compound & space group & theory & ΔE$_{f}$ [eV atom⁻¹] & expt. \\
\hline
GaGe$_{8}$As & #44 & HSE06 & -0.06 & - \\
ZnGaGeN3 & C2221 & r2SCAN & -0.41 & - \\
Pd$_{5}$Zn$_{2}$ & #139 & LDA & -0.39 & - \\
HfMoTe$_{2}$S$_{2}$ & #156 & r2SCAN & -1.05 & - \\
Cs$_{2}$AlOHF$_{5}$ & #3 & r²SCAN+rVV10 & -2.96 & - \\
NaCu$_{5}$V$_{2}$S$_{8}$ & #111 & r2SCAN & -0.80 & - \\
Ta$_{2}$VCo$_{20}$B$_{6}$ & #225 & r2SCAN & -0.22 & - \\
Ge5Te4I & R-3m & r²SCAN+rVV10 & 0.04 & - \\
LiNO3 & R-3c & rev-vdW-DF2 & -1.09 & formation enthalpy = -482.3 kJ/mol, or -0.9997 eV/atom (trigonal, 298 K) \\
CaAuO$_{2}$ & #64 & r2SCAN & -1.71 & - \\
Zr2Nb2In & I4/mmm & r2SCAN & -0.18 & - \\
Zr$_{5}$Ti$_{3}$Tc & #146 & r2SCAN & -0.07 & - \\